Calculated properties

KInW2O8 in P-3m1, neutral K interstitial, 36-atom cell, from the pure elements | PBEsol | energy of formation: -0.27 eV
LiO$_{3}$ (lithium ozonide) in Imm2, (100) surface, 5.4 Å film | r2SCAN | average distance from each atom to its closest neighbor: 1.500 Å | film thickness (nucleus to nucleus): 3.924 Å | minimum nearest-neighbour distance: 1.332 Å